crystal & symmetry & case & functional & remark & highest-frequency Γ mode without LO–TO splitting [cm⁻¹] \\
\hline
Mg₂STe & P3m1 & +2.4% biaxial strain in the (11-20) plane, other dimensions held & PBE & without LO-TO splitting & 311 \\